NbPt5Pd2 in I4/mmm by r2SCAN => lattice parameter a 3.969 Å, c-axis length 15.65 Å
MgCdSSe in P3m1, (11-20) surface, 4.2 Å film by r2SCAN => electron affinity (EA) 3.38 eV
ScCrS3 in R-3 by DSH => calculated widest DOS gap near the Fermi level E_F 1.912 eV, calculated HOMO-LUMO gap 1.912 eV, max. atomic spin moment m_s 3.156 μB
Fe3Pt2Pd (001) surface in P2/m, 6.5 Å film by PBEsol => DOS within ~0.2 eV of E_F 0.908 states/eV per atom, spin polarization P close to the Fermi level -61.57 %, max. atomic spin moment m_s 3.006 μB